Simulation summary

According to PBEsol on HSE06 geometries, a substitutional iron atom in diamond cubic Si [Fd$\bar{3}$m, cubic] (charge +1, spin 3/2, about Cs symmetry, nucleus: Fe with 4 Si at 2.36 to 2.43 Å, part of the defect and with the most spin) (remark: not fully relaxed; another electronic state than HSE06's; may be spin-contaminated; not a gapped ground state in this method; sensitive to the k-mesh) has a local spin population from Voronoi analysis of 2.750 electrons. At the LAK on r2SCAN geometries level, an O atom (bonded to 1 In and 2 Ga; 3.67 Å from the defect) at interstitial H (charge -1; as H on metal; nearest metals In at 1.8 Å, In at 2.0 Å, Ga at 2.8 Å, In at 3.0 Å and In at 3.6 Å) in amorphous indium gallium oxide with an atomic In:Ga ratio of 1:2 (remark: such values missed their lab check; a learned potential made the glass; usually not the lowest form at this charge; includes a lasting rearrangement of the glass) shows a ¹⁷O QCC (C_Q) of 5.88 MHz. According to harmonic transition-state theory on rev-vdW-DF2, the dissociation step *CH$_3$CO → *CH$_3$ + *CO on the (211) facet of Ir (remark: this method missed its lab check on barriers) has a log10(k$_f$/s⁻¹) at 200 °C of 3.9, a log10(k$_f$/s⁻¹) at 300 °C of 5.6, a log10(k$_f$/s⁻¹) at 400 °C of 6.7 and a log10 of the reverse rate constant in s⁻¹ at 300 °C, per site at unit coverages of -2.8. According to r²SCAN, nitrogen substituting for oxygen in amorphous indium gallium zinc oxide (In:Ga:Zn = 10:1:1) (parent site O, CN = 3: Ga 1.87 Å, In 2.19 Å, In 2.31 Å, Fermi level: CBM, references: ½N$_2$, ½O$_2$) (remark: a learned potential made the glass; not checked against measurements, and a related check on crystals missed; a single hole may be bound too weakly; one site in one model) has a defect formation energy, q = 0 of 4.40 eV. According to r²SCAN, an O atom (bonded to 1 In, 1 Ga and 1 Zn; to 2 In and 1 Ga without the defect; 2.87 Å from the defect) at an O vacancy holding one H (charge -1; as H on metal; the missing O was bonded to 2 In and 1 Zn; nearest metals Zn at 1.8 Å, In at 2.3 Å, In at 2.3 Å, Ga at 3.2 Å and Ga at 3.7 Å) in low-density amorphous InGaZnO$_4$ (4.75 g/cm³) (remark: not checked against measurements; a learned potential made the glass; metals trap two of the electrons, and in HSE06 such forms are almost never as stable as charge +1; without the cell's charged background, about 0.2 eV higher per unit of positive charge; with the core hole its sign may differ) has an O 1s binding energy shift without final-state effects, relative to the O average in the defect-free film of -0.07 eV and an initial-state O 1s core-level shift (CLS) from the same atom's binding energy in the pristine structure of -0.01 eV. According to CCSD(T)//PBE0-D3(BJ), the gas-phase reaction TaHBr4 → TaBr3 + HBr (remark: not checked against measurements; a ground state's spin is unsure) has an enthalpy change of the reaction at 298 K of 245.6 kJ mol⁻¹. According to r2SCAN + a Boltzmann size-effect model, beta1-Ni$_3$Si (single-crystalline, (111) top surface, I ∥ [10$\bar{1}$], specularity parameter p = 0 at all surfaces) (remark: not checked against measurements; its bulk resistivity comes from a calculation that missed its lab check) has a thin-film resistivity at 295 K and 5 nm thickness of 63.6 μΩ·cm, a thin-film resistivity at 295 K and 10 nm thickness of 49.8 μΩ·cm and a thin-film resistivity at 295 K and 20 nm thickness of 42.4 μΩ·cm. According to r2SCAN+rVV10, O-vacancy defect near the interface of an amorphous HfO$_2$ film on amorphous InGa$_3$Zn$_2$O$_8$ (0.7 Å into the amorphous InGa3Zn2O8 from interface 1, total charge 0, reaction: the O vacancy + H2 → 2 H on its cations) (remark: one path at one site in one model; an end point may not be fully relaxed; the products have a lower arrangement; not checked against measurements) has a reaction energy (negative = exothermic) of 1.01 eV.